{"formula": "VTi2WC4", "sg": "R3m", "xc": "GGA-PBEsol", "elastic modulus C33 [GPa]": 543.0, "elastic modulus C44 [GPa]": 230.6, "Poisson's ratio (Voigt–Reuss–Hill average)": 0.223, "longitudinal sound speed in the polycrystalline material [km/s]": 8.535, "polycrystalline shear wave velocity [km/s]": 5.097, "Debye temperature Θ_D from the average sound velocity [K]": 788.1}
{"formula": "Al3Co2Cu", "sg": "P4/mmm", "xc": "GGA-PBEsol", "elastic modulus C33 [GPa]": 228.0, "elastic modulus C44 [GPa]": 134.1, "Poisson's ratio (Voigt–Reuss–Hill average)": 0.253, "longitudinal sound speed in the polycrystalline material [km/s]": 7.008, "polycrystalline shear wave velocity [km/s]": 4.032, "Debye temperature Θ_D from the average sound velocity [K]": 586.1}
{"formula": "Mg3RhAg2", "sg": "P4/mmm", "xc": "GGA-PBEsol", "elastic modulus C33 [GPa]": 99.19, "elastic modulus C44 [GPa]": 62.12, "Poisson's ratio (Voigt–Reuss–Hill average)": 0.287, "longitudinal sound speed in the polycrystalline material [km/s]": 4.660, "polycrystalline shear wave velocity [km/s]": 2.545, "Debye temperature Θ_D from the average sound velocity [K]": 331.0}
{"formula": "hcp Ir", "sg": "P6_3/mmc", "xc": "r²SCAN", "elastic modulus C33 [GPa]": 641.7, "elastic modulus C44 [GPa]": 100.7, "Poisson's ratio (Voigt–Reuss–Hill average)": 0.320, "longitudinal sound speed in the polycrystalline material [km/s]": 5.110, "polycrystalline shear wave velocity [km/s]": 2.629, "Debye temperature Θ_D from the average sound velocity [K]": 360.6, "experiment": "Ir (Fm-3m): Poisson's ratio = 0.26; Ir (cubic, Fm-3m): Debye temperature = 420 K; Ir (fcc, Fm-3m): longitudinal speed of sound = 5380 m/s, or 5.38 km/s (293 K), transverse speed of sound = 3050 m/s"}
{"formula": "In2GeO", "sg": "I-42d", "xc": "GGA-PBEsol", "elastic modulus C33 [GPa]": 97.82, "elastic modulus C44 [GPa]": 27.10, "Poisson's ratio (Voigt–Reuss–Hill average)": 0.387}
{"formula": "KBC", "sg": "P-6m2", "xc": "r²SCAN", "elastic modulus C33 [GPa]": 263.6, "elastic modulus C44 [GPa]": 49.41, "Poisson's ratio (Voigt–Reuss–Hill average)": 0.184, "longitudinal sound speed in the polycrystalline material [km/s]": 9.406, "polycrystalline shear wave velocity [km/s]": 5.851, "Debye temperature Θ_D from the average sound velocity [K]": 849.0}
{"formula": "Al3Cu2", "sg": "P-3m1", "xc": "r²SCAN", "elastic modulus C33 [GPa]": 260.1, "elastic modulus C44 [GPa]": 62.69, "Poisson's ratio (Voigt–Reuss–Hill average)": 0.270, "longitudinal sound speed in the polycrystalline material [km/s]": 6.535, "polycrystalline shear wave velocity [km/s]": 3.669, "Debye temperature Θ_D from the average sound velocity [K]": 498.3}
{"formula": "IrRu3Sc2", "sg": "R-3m", "xc": "HSE", "elastic modulus C33 [GPa]": 288.3, "elastic modulus C44 [GPa]": 69.17, "Poisson's ratio (Voigt–Reuss–Hill average)": 0.365, "longitudinal sound speed in the polycrystalline material [km/s]": 5.493, "polycrystalline shear wave velocity [km/s]": 2.531, "Debye temperature Θ_D from the average sound velocity [K]": 336.5}
{"formula": "Nb2HfS6", "sg": "P-31m", "xc": "HSE06+D3(BJ)", "elastic modulus C33 [GPa]": 73.11, "elastic modulus C44 [GPa]": 25.58, "Poisson's ratio (Voigt–Reuss–Hill average)": 0.192}
{"formula": "Sn2InTi6", "sg": "P-62m", "xc": "GGA-PBEsol", "elastic modulus C33 [GPa]": 131.9, "elastic modulus C44 [GPa]": 66.71, "Poisson's ratio (Voigt–Reuss–Hill average)": 0.336, "longitudinal sound speed in the polycrystalline material [km/s]": 5.229, "polycrystalline shear wave velocity [km/s]": 2.598, "Debye temperature Θ_D from the average sound velocity [K]": 328.2}
{"formula": "PtNb2", "sg": "I4/mcm", "xc": "GGA-PBEsol", "elastic modulus C33 [GPa]": 454.5, "elastic modulus C44 [GPa]": 96.48, "Poisson's ratio (Voigt–Reuss–Hill average)": 0.326, "longitudinal sound speed in the polycrystalline material [km/s]": 5.348, "polycrystalline shear wave velocity [km/s]": 2.719, "Debye temperature Θ_D from the average sound velocity [K]": 350.5}
{"formula": "MgSiF6", "sg": "R-3", "xc": "GGA-PBEsol", "elastic modulus C33 [GPa]": 102.3, "elastic modulus C44 [GPa]": 49.78, "Poisson's ratio (Voigt–Reuss–Hill average)": 0.010, "longitudinal sound speed in the polycrystalline material [km/s]": 5.128, "polycrystalline shear wave velocity [km/s]": 3.608, "Debye temperature Θ_D from the average sound velocity [K]": 514.2}
{"formula": "PtSrBa", "sg": "I4mm", "xc": "GGA-PBEsol", "elastic modulus C33 [GPa]": 35.77, "elastic modulus C44 [GPa]": 8.24, "ω_p ∥ c [eV]": 2.526, "product of resistivity and electron mean free path along the c direction [10⁻¹⁶ Ω m²]": 33.49, "Poisson's ratio (Voigt–Reuss–Hill average)": 0.300, "longitudinal sound speed in the polycrystalline material [km/s]": 2.486}
{"formula": "Cu2Ru2YC", "sg": "P4/mmm", "xc": "GGA-PBEsol", "elastic modulus C33 [GPa]": 236.6, "elastic modulus C44 [GPa]": 31.87, "Drude plasma energy ħω_p averaged over directions [eV]": 3.604, "Drude plasma frequency for light polarized in the basal plane [eV]": 3.605, "ω_p ∥ c [eV]": 3.600, "directionally averaged resistivity–mean free path product [10⁻¹⁶ Ω m²]": 12.81}
{"formula": "Ag2MgSiS4", "sg": "I-42m", "xc": "GGA-PBEsol", "elastic modulus C33 [GPa]": 83.93, "elastic modulus C44 [GPa]": 23.44, "Poisson's ratio (Voigt–Reuss–Hill average)": 0.379, "longitudinal sound speed in the polycrystalline material [km/s]": 4.849, "polycrystalline shear wave velocity [km/s]": 2.142, "Debye temperature Θ_D from the average sound velocity [K]": 260.5}
{"formula": "SnGaZn2Zr2", "sg": "P-6m2", "xc": "HSE", "elastic modulus C33 [GPa]": 154.2, "elastic modulus C44 [GPa]": 83.89, "Poisson's ratio (Voigt–Reuss–Hill average)": 0.258, "longitudinal sound speed in the polycrystalline material [km/s]": 5.119, "polycrystalline shear wave velocity [km/s]": 2.924, "Debye temperature Θ_D from the average sound velocity [K]": 366.2}
{"formula": "CoLuBN", "sg": "P4/nmm", "xc": "HSE", "elastic modulus C33 [GPa]": 392.6, "elastic modulus C44 [GPa]": 129.6, "Poisson's ratio (Voigt–Reuss–Hill average)": 0.261, "longitudinal sound speed in the polycrystalline material [km/s]": 6.214, "polycrystalline shear wave velocity [km/s]": 3.536, "Debye temperature Θ_D from the average sound velocity [K]": 532.1}
{"formula": "CaSiSeO6", "sg": "P312", "xc": "HSE", "elastic modulus C33 [GPa]": 174.2, "elastic modulus C44 [GPa]": 54.33, "Poisson's ratio (Voigt–Reuss–Hill average)": 0.260, "longitudinal sound speed in the polycrystalline material [km/s]": 7.776, "polycrystalline shear wave velocity [km/s]": 4.426, "Debye temperature Θ_D from the average sound velocity [K]": 659.6}
{"formula": "Ru2ZrHfSb2", "sg": "P-4m2", "xc": "HSEsol", "elastic modulus C33 [GPa]": 256.6, "elastic modulus C44 [GPa]": 41.32, "Poisson's ratio (Voigt–Reuss–Hill average)": 0.377, "longitudinal sound speed in the polycrystalline material [km/s]": 4.781, "polycrystalline shear wave velocity [km/s]": 2.125, "Debye temperature Θ_D from the average sound velocity [K]": 262.4}
{"formula": "Sc4Ir3", "sg": "R-3m", "xc": "GGA-PBEsol", "elastic modulus C33 [GPa]": 191.3, "elastic modulus C44 [GPa]": 61.96, "Poisson's ratio (Voigt–Reuss–Hill average)": 0.329, "longitudinal sound speed in the polycrystalline material [km/s]": 4.623, "polycrystalline shear wave velocity [km/s]": 2.334, "Debye temperature Θ_D from the average sound velocity [K]": 296.4}
{"formula": "stannite-type CdCu2SiTe4", "xc": "GGA-PBEsol", "elastic modulus C33 [GPa]": 72.73, "elastic modulus C44 [GPa]": 31.12, "Poisson's ratio (Voigt–Reuss–Hill average)": 0.321, "longitudinal sound speed in the polycrystalline material [km/s]": 3.825, "polycrystalline shear wave velocity [km/s]": 1.966, "Debye temperature Θ_D from the average sound velocity [K]": 217.6}
{"formula": "Cs2SiCl5I", "sg": "I4mm", "xc": "N12", "elastic modulus C33 [GPa]": 10.72, "elastic modulus C44 [GPa]": 4.72, "Poisson's ratio (Voigt–Reuss–Hill average)": 0.238, "longitudinal sound speed in the polycrystalline material [km/s]": 2.072, "polycrystalline shear wave velocity [km/s]": 1.215, "Debye temperature Θ_D from the average sound velocity [K]": 123.9}
{"formula": "Sn2AlCuO6", "sg": "R3", "xc": "GGA-PBEsol", "elastic modulus C33 [GPa]": 235.0, "elastic modulus C44 [GPa]": 62.01, "Poisson's ratio (Voigt–Reuss–Hill average)": 0.311, "longitudinal sound speed in the polycrystalline material [km/s]": 6.438, "polycrystalline shear wave velocity [km/s]": 3.370, "Debye temperature Θ_D from the average sound velocity [K]": 506.0}
{"formula": "NbW5", "sg": "P-3m1", "xc": "HSE", "elastic modulus C33 [GPa]": 488.0, "elastic modulus C44 [GPa]": 162.4, "Poisson's ratio (Voigt–Reuss–Hill average)": 0.292, "longitudinal sound speed in the polycrystalline material [km/s]": 5.362, "polycrystalline shear wave velocity [km/s]": 2.907, "Debye temperature Θ_D from the average sound velocity [K]": 382.7}
{"formula": "YPbO2Cl", "sg": "I4mm", "xc": "GGA-PBEsol", "elastic modulus C33 [GPa]": 28.34, "elastic modulus C44 [GPa]": 4.73, "Poisson's ratio (Voigt–Reuss–Hill average)": 0.313}
{"formula": "NiPdZrSi2", "sg": "I-4m2", "xc": "HISS", "elastic modulus C33 [GPa]": 306.6, "elastic modulus C44 [GPa]": 93.03, "Poisson's ratio (Voigt–Reuss–Hill average)": 0.314, "longitudinal sound speed in the polycrystalline material [km/s]": 6.388, "polycrystalline shear wave velocity [km/s]": 3.326, "Debye temperature Θ_D from the average sound velocity [K]": 454.5}
{"formula": "PtSn2S6", "sg": "P-31m", "xc": "rVV10", "elastic modulus C33 [GPa]": 30.54, "elastic modulus C44 [GPa]": 7.93, "highest zone-center phonon frequency of the computed cell [cm^-1]": 311.8, "Poisson's ratio (Voigt–Reuss–Hill average)": 0.263}
{"formula": "RbLiTeO4", "sg": "I-4", "xc": "GGA-PBEsol", "elastic modulus C33 [GPa]": 33.95, "elastic modulus C44 [GPa]": 9.95, "Poisson's ratio (Voigt–Reuss–Hill average)": 0.265, "longitudinal sound speed in the polycrystalline material [km/s]": 3.390, "polycrystalline shear wave velocity [km/s]": 1.917, "Debye temperature Θ_D from the average sound velocity [K]": 240.5}
{"formula": "Mg2Hg2Sr3P4", "sg": "P-3m1", "xc": "GGA-PBEsol", "elastic modulus C33 [GPa]": 76.44, "elastic modulus C44 [GPa]": 34.56, "Poisson's ratio (Voigt–Reuss–Hill average)": 0.250, "longitudinal sound speed in the polycrystalline material [km/s]": 4.281, "polycrystalline shear wave velocity [km/s]": 2.472, "Debye temperature Θ_D from the average sound velocity [K]": 283.4}
{"formula": "ZrIr5P", "sg": "P4/mmm", "xc": "HSE", "elastic modulus C33 [GPa]": 537.8, "elastic modulus C44 [GPa]": 130.5, "Poisson's ratio (Voigt–Reuss–Hill average)": 0.283, "longitudinal sound speed in the polycrystalline material [km/s]": 5.425, "polycrystalline shear wave velocity [km/s]": 2.982, "Debye temperature Θ_D from the average sound velocity [K]": 403.0}
{"formula": "CdPtMg2Sr", "sg": "I4mm", "xc": "GGA-PBEsol", "elastic modulus C33 [GPa]": 77.17, "elastic modulus C44 [GPa]": 22.72, "Drude plasma energy ħω_p averaged over directions [eV]": 5.084, "Drude plasma frequency for light polarized in the basal plane [eV]": 4.995, "ω_p ∥ c [eV]": 5.260, "directionally averaged resistivity–mean free path product [10⁻¹⁶ Ω m²]": 13.98}
{"formula": "AlRu3Ta4", "sg": "P4/mmm", "xc": "GGA-PBEsol", "elastic modulus C33 [GPa]": 276.2, "elastic modulus C44 [GPa]": 70.98, "Poisson's ratio (Voigt–Reuss–Hill average)": 0.352, "longitudinal sound speed in the polycrystalline material [km/s]": 4.723, "polycrystalline shear wave velocity [km/s]": 2.258, "Debye temperature Θ_D from the average sound velocity [K]": 300.9}